Relaxed structures from a DFT study of a Ga vacancy near the interface of SiO2 on the polar faces of Al0.25Ga0.75N

They can include metastable forms and reference structures, such as a clean host or a free molecule. Learned potentials proposed many of the starting structures, and made any amorphous part.

A periodic cell (Al20Ga58H6N75O73Si33, charge -1, net moment 2 μB), relaxed in r2SCAN:
265
Lattice="11.4786 0 0 -0.4415 11.4701 0 0.8757 -0.6175 24.9292" pbc="T T T"
N 2.075 8.802 0.321
N 8.515 7.174 0.495
N 4.697 11.349 0.458
N 9.399 4.16 0.695
N 3.301 5.722 0.746
N 0.163 6.445 0.71
N 1.864 0.394 0.847
N 6.234 4.875 0.771
N 5.511 7.869 0.762
N 7.78 10.331 0.843
N 10.366 1.138 0.948
N 7.236 1.907 0.882
N 1.034 3.392 0.864
N 10.72 9.581 0.877
N 4.114 2.694 0.968
Ga 8.023 5.418 1.249
Ga 1.956 7.111 1.208
Ga 10.301 7.715 1.22
Ga 3.697 0.842 1.311
Ga 11.159 4.712 1.329
Ga 7.194 8.513 1.321
Al 1.065 10.024 1.259
Ga 6.822 0.08 1.365
Ga 9.019 2.406 1.416
Ga 2.781 3.998 1.432
Al 5.028 6.2 1.398
Al 9.474 10.861 1.45
Al 0.595 1.648 1.451
Ga 5.901 3.158 1.503
N 10.292 7.718 3.222
N 1.112 9.978 3.205
N 6.79 0.087 3.315
N 3.729 0.848 3.289
N 0.638 1.638 3.325
N 11.18 4.688 3.29
N 8.044 5.447 3.256
N 5.024 6.2 3.315
N 1.988 7.018 3.252
N 7.196 8.484 3.289
N 9.447 10.799 3.329
N 8.985 2.408 3.366
N 5.915 3.193 3.425
N 2.814 3.998 3.376
N 4.145 9.22 3.565
Ga 1.954 0.314 3.876
Ga 10.336 1.125 3.932
Ga 4.123 2.655 3.942
Ga 1.038 3.434 3.942
Ga 9.404 4.216 3.925
Al 6.331 4.963 3.926
Al 3.271 5.757 3.906
Ga 0.188 6.482 3.855
Ga 8.541 7.218 3.895
Al 5.483 7.949 3.887
Al 2.359 8.744 3.899
Ga 10.79 9.499 3.854
Ga 7.672 10.266 3.932
Ga 4.595 11.054 3.941
Ga 7.223 1.874 3.973
N 1.948 0.338 5.832
N 6.341 4.962 5.832
N 3.243 5.756 5.824
N 5.447 8.008 5.818
N 2.401 8.734 5.844
N 10.785 9.513 5.819
N 10.331 1.112 5.876
N 7.206 1.835 5.916
N 4.123 2.647 5.893
N 1.004 3.441 5.884
N 9.455 4.213 5.883
N 0.2 6.447 5.855
N 8.543 7.24 5.863
N 7.634 10.309 5.897
N 4.614 11.022 5.92
Al 1.935 6.975 6.431
Al 4.157 9.249 6.439
Al 6.783 0.089 6.5
Ga 3.705 0.843 6.488
Ga 0.628 1.622 6.473
Ga 8.995 2.399 6.458
Ga 5.908 3.18 6.491
Ga 2.79 3.958 6.453
Al 11.195 4.697 6.452
Ga 8.094 5.46 6.521
Ga 5.024 6.234 6.509
Ga 10.322 7.739 6.457
Ga 7.201 8.501 6.511
Ga 1.061 10.033 6.463
Ga 9.445 10.779 6.452
N 11.196 4.666 8.345
N 1.94 6.956 8.34
N 6.776 0.106 8.4
N 3.681 0.885 8.449
N 0.662 1.576 8.425
N 8.989 2.383 8.385
N 2.821 3.915 8.397
N 10.292 7.769 8.415
N 4.193 9.229 8.371
N 1.078 10.095 8.436
N 9.453 10.766 8.398
N 5.876 3.223 8.454
N 8.048 5.441 8.483
N 5.073 6.24 8.513
N 7.151 8.479 8.482
Al 4.127 2.674 8.946
Ga 0.128 6.46 8.947
Ga 2.395 8.76 8.915
Ga 10.322 1.102 8.977
Ga 7.22 1.909 9.031
Ga 1.043 3.389 9.04
Ga 9.43 4.163 9.023
Ga 3.287 5.679 9.035
Ga 7.673 10.279 9.011
Ga 4.571 11.039 9.028
Al 1.967 0.369 9.056
Al 6.332 4.946 9.139
Ga 8.531 7.237 9.112
Ga 10.791 9.534 9.079
Al 5.435 8.005 9.152
N 4.096 2.726 10.786
N 10.311 1.118 10.887
N 9.445 4.1 10.938
N 0.164 6.486 10.876
N 2.374 8.686 10.858
N 7.705 10.288 10.934
N 1.999 0.389 11.011
N 7.265 1.913 10.987
N 1.002 3.305 10.991
N 3.213 5.717 11.027
N 4.543 11.02 11.025
N 6.326 4.927 11.104
N 8.549 7.241 11.059
N 10.84 9.575 11.086
Al 1.888 6.952 11.179
N 5.354 8.076 11.153
Ga 6.803 0.11 11.53
Ga 3.813 0.998 11.513
Ga 11.209 4.67 11.526
Ga 9.446 10.828 11.535
Al 0.558 1.537 11.573
Al 9.03 2.366 11.565
Ga 5.828 3.078 11.584
Ga 1.191 10.048 11.581
Ga 2.758 3.888 11.659
Ga 8.17 5.403 11.663
Ga 7.229 8.536 11.696
Al 3.955 9.333 11.659
Ga 4.984 6.211 11.801
Ga 10.345 7.737 11.752
O 5.069 1.962 13.038
O 2.675 9.756 13.109
O 11.715 0.948 13.191
H 2.805 3.777 13.178
O 6.947 -0.065 13.303
O 9.312 2.125 13.259
O 11.388 5.129 13.27
H 10.551 7.852 13.266
O 8.69 5.243 13.383
O 7.523 8.91 13.469
O 4.992 6.028 13.63
O 9.087 11.03 13.766
Si 10.296 1.072 13.972
Si 7.499 10.405 14.056
Si 10.08 5.229 14.193
Si 5.199 2.259 14.648
O 3.265 7.69 14.597
Si 2.997 9.274 14.678
O 6.377 3.401 14.767
O 4.388 10.034 14.92
Si 4.132 6.354 14.954
O 3.724 2.708 15.144
O 10.147 3.996 15.232
O 2.989 5.226 15.232
O 10.088 6.547 15.173
O 10.624 1.453 15.507
O 5.6 1.007 15.576
O 6.909 10.466 15.575
O 1.146 3.233 15.683
Si 2.682 3.744 15.817
O 1.872 9.534 15.808
O 7.74 5.587 15.881
Si 5.362 10.905 15.875
Si 11.06 2.95 16.02
Si 7.111 4.072 16.061
O 5.027 6.591 16.326
Si 8.935 6.665 16.284
O 8.622 8.262 16.513
O 10.904 9.653 16.63
O 8.123 3.009 16.741
O 5.904 4.274 17.13
Si 0.95 9.388 17.155
Si 9.46 9.391 17.345
O 2.97 3.783 17.382
O 4.866 10.552 17.362
O 10.612 3.06 17.585
O 8.604 10.746 17.621
Si 5.569 5.77 17.657
O 9.451 6.17 17.737
O 1.048 7.928 17.897
Si 9.053 2.967 18.082
O 1.421 10.542 18.212
O 6.902 6.283 18.474
Si 3.112 4.611 18.743
O 4.367 5.642 18.717
O 9.865 8.907 18.838
O 8.863 1.585 18.875
O 1.803 5.536 18.95
Si 8.411 5.785 18.924
Si 4.913 10.993 18.924
Si 8.46 0.031 18.959
O 4.472 0.877 19.118
O 8.558 4.169 19.066
O 6.887 -0.082 19.157
Si 1.352 7.059 19.269
Si 1.675 -0.37 19.743
O 3.379 3.432 19.798
O 4.439 9.705 19.804
O 2.084 1.182 19.947
O 2.578 7.81 19.994
Si 3.572 1.852 20.078
O 11.536 6.866 20.239
Si 9.949 9.834 20.181
O 11.175 10.875 20.151
O 8.877 6.516 20.275
O 8.646 10.771 20.262
Si 3.245 9.088 20.736
O 2.136 10.268 20.78
Si 10.169 7.115 21.066
O 10.054 8.714 21.316
O 4.329 1.909 21.494
O 5.794 -0.225 22.032
O 3.581 8.641 22.255
Si 5.238 1.169 22.59
O 10.062 6.433 22.551
O 1.423 7.323 23.088
O 6.168 8.649 23.217
O 5.318 4.16 23.25
O 11.475 4.281 23.293
O 6.437 1.936 23.376
O 10.188 1.921 23.389
O 8.766 4.1 23.393
O 2.75 4.754 23.364
O 7.381 6.281 23.425
O 8.246 -0.555 23.513
O 1.541 0.938 23.528
Si 2.56 8.38 23.547
Ga 6.054 10.391 23.451
O 4.71 6.613 23.581
O 8.78 8.335 23.568
O 1.905 9.906 23.571
O 10.359 10.361 23.625
O 4.109 0.646 23.705
Ga 6.998 3.74 23.749
Ga 1.169 5.611 23.674
Si 8.938 6.743 23.692
Si 10.201 3.468 23.805
Ga 11.278 0.606 23.893
Si 4.209 5.1 23.872
Si 2.691 -0.058 24.009
Si 6.137 7.278 23.973
Si 8.883 9.861 23.996
H 8.073 1.259 24.786
H 1.942 2.761 24.767
H 11.555 9.059 24.784
H 5.083 2.116 24.883

A periodic cell (Al20Ga58H6N75O73Si33, charge +2, net moment 1 μB), relaxed in r2SCAN:
265
Lattice="11.4786 0 0 -0.4415 11.4701 0 0.8757 -0.6175 24.9292" pbc="T T T"
N 8.574 7.167 0.453
N 9.448 4.086 0.637
N 5.547 7.902 0.591
N 6.292 4.865 0.716
N 3.342 5.765 0.739
N 0.211 6.401 0.69
N 1.122 3.35 0.814
N 1.995 0.346 0.899
N 10.498 1.092 0.889
N 7.223 1.775 0.868
N 4.197 2.653 0.915
N 10.934 9.53 0.851
N 7.849 10.34 0.855
Ga 8.098 5.382 1.216
Ga 10.364 7.691 1.238
Ga 11.199 4.64 1.326
Al 5.108 6.239 1.331
Ga 7.239 8.49 1.28
N 4.509 10.755 1.337
Ga 9.075 2.316 1.361
Ga 2.866 3.977 1.416
Ga 1.924 6.993 1.421
Al 1.281 9.963 1.353
Al 9.615 10.816 1.427
Ga 6.872 -0.016 1.53
Ga 3.723 0.908 1.48
Al 0.694 1.611 1.459
Ga 5.98 3.151 1.491
N 3.778 9.943 1.981
N 8.106 5.452 3.21
N 10.344 7.717 3.212
N 7.24 8.509 3.238
N 4.156 9.358 3.205
N 0.712 1.641 3.317
N 9.053 2.396 3.309
N 2.882 4.016 3.344
N 11.238 4.678 3.266
N 5.075 6.261 3.252
N 1.17 9.983 3.264
N 9.527 10.792 3.3
N 6.884 0.12 3.429
N 3.791 0.918 3.398
N 5.98 3.224 3.402
N 2.024 6.992 3.359
Al 5.536 8.004 3.847
Ga 10.399 1.124 3.942
Ga 9.456 4.204 3.916
Al 6.391 5.002 3.913
Al 3.349 5.752 3.942
Ga 0.192 6.46 3.925
Ga 8.582 7.221 3.892
Ga 10.845 9.495 3.895
Ga 2 0.333 3.958
Ga 7.308 1.93 4.015
Ga 4.197 2.721 4.011
Ga 1.102 3.438 3.96
Al 2.397 8.749 3.955
Ga 7.769 10.269 3.978
Ga 4.694 11.176 4.087
N 6.381 4.997 5.809
N 3.297 5.766 5.83
N 8.574 7.258 5.845
N 5.458 8.066 5.751
N 2.47 8.753 5.845
N 10.832 9.518 5.836
N 1.99 0.354 5.877
N 10.376 1.123 5.872
N 7.251 1.869 5.936
N 4.175 2.681 5.93
N 1.052 3.457 5.885
N 9.497 4.222 5.864
N 0.23 6.456 5.876
N 7.691 10.321 5.914
N 4.657 11.038 5.975
Al 6.847 0.114 6.546
Ga 0.663 1.642 6.519
Ga 9.046 2.415 6.494
Ga 5.96 3.221 6.535
Ga 2.827 3.981 6.503
Al 11.232 4.701 6.484
Ga 8.136 5.475 6.534
Ga 5.07 6.269 6.521
Al 1.979 6.984 6.451
Ga 10.349 7.752 6.498
Ga 7.231 8.517 6.525
Al 4.198 9.268 6.505
Ga 1.104 10.043 6.509
Ga 9.5 10.793 6.497
Ga 3.738 0.879 6.551
N 1.968 6.97 8.34
N 6.811 0.123 8.426
N 9.026 2.397 8.405
N 2.845 3.936 8.423
N 11.224 4.675 8.363
N 10.321 7.78 8.437
N 4.227 9.243 8.399
N 9.49 10.78 8.422
N 3.712 0.904 8.481
N 0.692 1.592 8.451
N 5.91 3.247 8.476
N 8.079 5.454 8.483
N 5.105 6.265 8.508
N 7.177 8.49 8.482
N 1.111 10.107 8.457
Ga 2.423 8.766 8.948
Ga 10.353 1.115 9.024
Al 4.155 2.699 8.979
Ga 0.16 6.469 8.982
Ga 7.708 10.29 9.045
Al 1.995 0.383 9.105
Ga 7.255 1.928 9.068
Ga 1.068 3.404 9.089
Ga 9.459 4.179 9.058
Ga 3.316 5.703 9.064
Ga 8.559 7.248 9.14
Ga 10.824 9.544 9.125
Ga 4.604 11.058 9.072
Al 6.361 4.972 9.168
Al 5.466 8.018 9.189
N 4.108 2.75 10.803
N 10.328 1.128 10.921
N 0.188 6.492 10.908
N 2.394 8.693 10.864
N 2.019 0.401 11.046
N 7.281 1.928 11.012
N 1.018 3.317 11.031
N 9.46 4.114 10.964
N 3.235 5.736 11.039
N 7.726 10.296 10.958
N 6.336 4.953 11.129
N 8.569 7.249 11.078
N 10.861 9.583 11.117
N 4.556 11.035 11.051
Al 1.909 6.966 11.222
N 5.374 8.085 11.174
Ga 6.821 0.121 11.553
Ga 3.833 1.025 11.554
Al 0.576 1.543 11.621
Al 9.047 2.38 11.602
Ga 5.842 3.1 11.597
Ga 11.223 4.68 11.574
Ga 1.211 10.054 11.632
Ga 9.466 10.837 11.582
Ga 2.778 3.91 11.688
Ga 8.183 5.415 11.697
Ga 7.248 8.542 11.721
Al 3.97 9.341 11.671
Ga 10.363 7.745 11.787
Ga 4.991 6.227 11.852
O 5.049 1.975 13.03
O 2.598 9.72 13.107
O 11.713 0.933 13.229
H 2.83 3.84 13.207
O 6.94 -0.073 13.323
O 9.318 2.126 13.292
O 11.362 5.127 13.321
H 10.559 7.853 13.302
O 8.663 5.221 13.42
O 7.528 8.901 13.494
O 4.915 6.065 13.682
O 9.076 11.025 13.792
Si 10.292 1.065 14.006
Si 7.489 10.395 14.077
Si 10.049 5.215 14.239
Si 5.156 2.286 14.636
O 3.182 7.689 14.716
Si 2.928 9.274 14.681
O 6.325 3.427 14.779
O 4.34 10.037 14.815
Si 4.072 6.353 15.028
O 3.674 2.693 15.139
O 10.03 6.538 15.216
O 10.112 3.99 15.291
O 2.955 5.205 15.338
O 5.599 1.029 15.521
O 10.6 1.435 15.547
O 6.848 10.446 15.586
O 1.107 3.222 15.752
O 1.788 9.606 15.784
Si 5.296 10.923 15.772
Si 2.65 3.706 15.874
O 7.679 5.548 15.927
Si 11.022 2.932 16.069
Si 7.056 4.037 16.101
Si 8.86 6.633 16.308
O 4.972 6.567 16.406
O 8.488 8.223 16.524
O 10.758 9.624 16.553
O 8.062 2.96 16.785
Si 0.807 9.403 17.07
O 5.853 4.228 17.179
O 4.639 10.652 17.222
Si 9.341 9.36 17.304
O 2.967 3.657 17.447
O 10.557 3.012 17.637
O 8.53 10.735 17.636
Si 5.497 5.713 17.717
O 9.375 6.165 17.777
O 0.916 7.928 17.789
Si 9 2.923 18.119
O 1.174 10.56 18.173
O 6.823 6.23 18.558
Si 5.166 -0.304 18.737
Si 3.016 4.552 18.769
O 1.694 5.5 18.842
O 4.295 5.553 18.786
O 9.743 8.886 18.814
Si 8.303 0.025 18.906
O 6.725 -0.009 18.951
O 8.816 1.541 18.951
Si 8.344 5.737 18.952
O 4.339 1.049 19.067
O 8.508 4.127 19.106
Si 1.26 7.032 19.115
O 4.207 9.9 19.617
Si 1.399 -0.378 19.697
O 2.552 7.761 19.775
O 3.164 3.436 19.937
O 1.927 1.119 19.984
Si 3.384 1.847 20.125
Si 9.743 9.812 20.141
O 10.871 10.964 20.11
O 11.515 6.934 20.2
O 8.842 6.457 20.317
O 8.298 10.607 20.28
Si 3.05 9.136 20.421
O 1.784 10.099 20.679
Si 10.139 7.121 21.014
O 9.912 8.717 21.294
O 6.056 0.009 21.588
O 4.086 1.727 21.593
O 3.644 8.775 21.887
Ga 6.682 10.243 22.22
Si 5.271 1.095 22.486
O 10.152 6.508 22.552
O 6.135 8.671 22.905
O 1.782 7.216 23.125
O 11.506 4.295 23.239
O 5.51 4.675 23.227
Si 3.131 8.038 23.194
O 1.824 0.117 23.35
O 10.551 1.834 23.329
O 6.257 2.097 23.285
O 8.827 3.891 23.306
O 7.459 6.316 23.278
O 2.83 4.678 23.354
O 7.841 10.868 23.429
O 4.431 6.957 23.644
O 8.69 8.359 23.59
O 4.487 0.188 23.663
Si 10.3 3.37 23.742
Ga 7.04 3.788 23.688
Ga 1.237 5.536 23.672
Si 9.005 6.778 23.661
O 10.423 10.263 23.662
Ga 11.565 0.453 23.847
Si 6.267 7.373 23.825
Si 4.202 5.213 23.905
Si 8.934 9.866 24.038
Si 3.085 -0.469 24.107
O 2.876 9.297 24.287
H 2.045 2.771 24.72
H 8.041 1.106 24.774
H 5.194 2.024 24.824
H 11.766 8.986 24.758

A periodic cell (Al20Ga58H6N75O73Si33, net moment 1 μB), relaxed in r2SCAN:
265
Lattice="11.4786 0 0 -0.4415 11.4701 0 0.8757 -0.6175 24.9292" pbc="T T T"
N 8.549 7.168 0.449
N 9.433 4.073 0.656
N 0.191 6.37 0.725
N 5.541 7.847 0.662
N 1.106 3.313 0.85
N 6.28 4.843 0.753
N 3.317 5.754 0.789
N 2.006 0.274 0.916
N 10.486 1.074 0.914
N 7.217 1.764 0.898
N 10.928 9.527 0.876
N 7.846 10.322 0.869
N 4.162 2.641 0.967
Ga 8.086 5.378 1.223
Ga 10.375 7.687 1.232
Ga 11.198 4.631 1.347
Ga 7.228 8.481 1.305
N 4.525 10.82 1.275
Ga 9.061 2.301 1.38
Al 5.071 6.199 1.382
Ga 1.923 7.248 1.398
Al 1.409 9.806 1.388
Al 9.615 10.789 1.447
Ga 3.755 0.845 1.517
Al 0.71 1.551 1.47
Ga 5.955 3.122 1.513
Ga 2.838 3.984 1.451
Ga 6.363 11.423 1.522
N 3.756 9.889 1.868
N 8.091 5.44 3.225
N 10.332 7.703 3.226
N 0.695 1.619 3.336
N 9.037 2.383 3.332
N 11.222 4.66 3.293
N 5.058 6.233 3.294
N 7.223 8.492 3.261
N 4.148 9.355 3.284
N 1.164 9.973 3.321
N 9.514 10.774 3.323
N 6.867 0.098 3.442
N 5.963 3.206 3.429
N 2.862 3.998 3.384
N 2.013 6.975 3.422
N 3.756 0.907 3.45
Al 5.48 8.015 3.83
Ga 10.386 1.107 3.942
Ga 9.443 4.193 3.918
Al 6.373 4.987 3.922
Ga 0.208 6.452 3.914
Ga 8.571 7.213 3.891
Ga 10.851 9.48 3.891
Ga 1.987 0.307 3.968
Ga 7.285 1.896 4.012
Ga 4.174 2.696 4.021
Ga 1.085 3.417 3.964
Al 3.314 5.745 3.952
Al 2.416 8.74 3.968
Ga 7.747 10.26 3.972
Ga 4.647 11.105 4.051
N 6.375 4.984 5.827
N 5.449 8.051 5.768
N 1.975 0.346 5.904
N 10.363 1.112 5.884
N 7.241 1.858 5.948
N 1.038 3.443 5.901
N 9.484 4.21 5.877
N 3.29 5.748 5.86
N 0.213 6.442 5.896
N 8.562 7.245 5.856
N 2.459 8.743 5.887
N 10.817 9.506 5.851
N 7.679 10.309 5.925
N 4.165 2.672 5.955
N 4.648 11.032 5.986
Al 1.967 6.974 6.441
Al 6.827 0.102 6.53
Ga 3.734 0.862 6.537
Ga 0.652 1.63 6.515
Ga 9.033 2.403 6.486
Ga 5.95 3.208 6.529
Ga 2.817 3.968 6.5
Al 11.22 4.692 6.479
Ga 8.128 5.465 6.529
Ga 5.06 6.262 6.511
Ga 10.339 7.739 6.486
Ga 7.215 8.504 6.511
Al 4.191 9.264 6.498
Ga 1.094 10.029 6.499
Ga 9.487 10.779 6.487
N 6.806 0.117 8.425
N 9.018 2.39 8.408
N 2.835 3.925 8.432
N 11.214 4.664 8.369
N 1.96 6.958 8.352
N 10.309 7.772 8.438
N 4.223 9.236 8.407
N 9.48 10.773 8.427
N 3.704 0.895 8.488
N 0.68 1.585 8.459
N 5.904 3.239 8.483
N 8.073 5.447 8.49
N 5.101 6.256 8.516
N 7.17 8.482 8.485
N 1.101 10.098 8.464
Ga 2.417 8.76 8.929
Ga 10.345 1.109 9.011
Al 4.148 2.688 8.967
Ga 3.313 5.692 9.049
Ga 0.149 6.461 8.964
Ga 7.697 10.281 9.028
Al 1.985 0.374 9.087
Ga 7.248 1.919 9.054
Ga 1.061 3.396 9.08
Ga 9.45 4.17 9.051
Ga 8.55 7.243 9.128
Ga 10.816 9.535 9.105
Ga 4.599 11.051 9.053
Al 6.355 4.965 9.157
Al 5.461 8.01 9.178
N 4.104 2.743 10.799
N 10.324 1.126 10.919
N 0.18 6.489 10.896
N 2.391 8.688 10.858
N 2.009 0.395 11.038
N 7.28 1.923 11.005
N 1.014 3.312 11.03
N 9.457 4.108 10.966
N 3.233 5.729 11.037
N 7.72 10.292 10.952
N 4.555 11.03 11.047
N 6.335 4.947 11.125
N 8.564 7.247 11.074
N 10.856 9.576 11.108
Al 1.905 6.96 11.185
N 5.372 8.082 11.175
Ga 6.818 0.119 11.543
Ga 3.821 1.012 11.518
Ga 9.463 10.831 11.543
Al 0.571 1.541 11.611
Al 9.041 2.374 11.594
Ga 5.842 3.095 11.582
Ga 11.222 4.679 11.557
Ga 1.206 10.047 11.605
Ga 2.774 3.905 11.678
Ga 8.181 5.413 11.683
Ga 7.246 8.54 11.715
Al 3.967 9.337 11.653
Ga 4.989 6.223 11.833
Ga 10.36 7.74 11.77
O 5.074 1.992 13.027
O 2.608 9.738 13.095
O 11.713 0.949 13.228
H 2.826 3.831 13.199
O 6.952 -0.064 13.316
O 9.31 2.127 13.289
O 11.378 5.144 13.303
H 10.558 7.854 13.286
O 8.675 5.253 13.411
O 7.532 8.908 13.491
O 4.939 6.065 13.67
O 9.082 11.031 13.82
Si 10.291 1.072 14.003
Si 7.499 10.404 14.072
Si 10.066 5.243 14.217
Si 5.184 2.314 14.622
O 3.219 7.715 14.682
Si 2.949 9.298 14.66
O 6.344 3.466 14.762
O 4.345 10.083 14.812
Si 4.092 6.374 15.004
O 3.702 2.721 15.131
O 10.057 6.561 15.202
O 10.128 4.015 15.263
O 2.965 5.235 15.317
O 5.633 1.065 15.52
O 10.611 1.464 15.54
O 6.853 10.455 15.579
O 1.127 3.245 15.719
Si 2.668 3.733 15.847
O 1.819 9.604 15.777
Si 5.312 10.956 15.77
O 7.691 5.604 15.903
Si 11.04 2.963 16.042
Si 7.074 4.09 16.075
Si 8.883 6.678 16.286
O 4.984 6.6 16.385
O 8.536 8.273 16.493
O 10.806 9.681 16.522
O 8.09 3.021 16.751
Si 0.837 9.393 17.06
O 5.872 4.268 17.156
O 4.67 10.684 17.223
Si 9.388 9.416 17.274
O 2.978 3.689 17.42
O 10.585 3.076 17.609
O 8.574 10.791 17.567
Si 5.506 5.749 17.697
O 0.875 7.891 17.726
O 9.383 6.205 17.756
Si 9.025 2.98 18.087
O 1.257 10.501 18.193
O 6.829 6.273 18.531
Si 3.026 4.576 18.748
Si 5.238 -0.308 18.751
O 1.696 5.507 18.831
O 4.299 5.587 18.757
O 9.804 8.94 18.775
O 6.793 0.007 18.936
Si 8.376 0.064 18.87
O 8.848 1.595 18.893
Si 8.351 5.784 18.932
O 4.405 1.041 19.091
O 8.519 4.173 19.077
Si 1.235 7.039 19.081
O 4.306 9.86 19.594
Si 1.506 -0.391 19.71
O 2.527 7.818 19.662
O 1.982 1.134 19.932
O 3.203 3.452 19.897
Si 3.43 1.866 20.111
Si 9.813 9.848 20.122
O 10.995 10.942 20.131
O 11.503 6.935 20.177
O 8.432 10.702 20.205
O 8.835 6.506 20.289
Si 3.132 9.107 20.392
O 1.944 10.154 20.709
Si 10.134 7.141 21.019
O 9.942 8.739 21.265
O 6.003 0.001 21.62
O 4.1 1.792 21.587
O 3.722 8.586 21.796
Si 5.244 1.134 22.511
O 10.098 6.516 22.539
Ga 6.462 10.274 22.519
O 1.791 7.162 23.075
O 6.035 8.668 23.08
O 11.473 4.317 23.239
Si 3.137 7.992 23.163
O 10.544 1.845 23.34
O 6.279 2.088 23.287
O 8.809 3.895 23.326
O 5.483 4.632 23.267
O 7.41 6.332 23.299
O 1.808 0.161 23.383
O 2.816 4.625 23.395
O 8.249 -0.581 23.489
O 8.664 8.377 23.556
O 10.383 10.29 23.629
O 4.447 0.24 23.662
Ga 7.027 3.782 23.74
Ga 1.24 5.515 23.738
Si 8.963 6.795 23.669
O 4.421 6.902 23.672
Si 10.287 3.378 23.767
Ga 11.547 0.46 23.883
Si 6.197 7.324 23.921
Si 4.18 5.164 23.975
Si 3.065 -0.476 24.123
O 2.878 9.324 24.116
Si 8.916 9.867 24.06
H 8.036 1.105 24.805
H 2.041 2.742 24.757
H 11.789 8.988 24.783
H 5.133 2.004 24.879
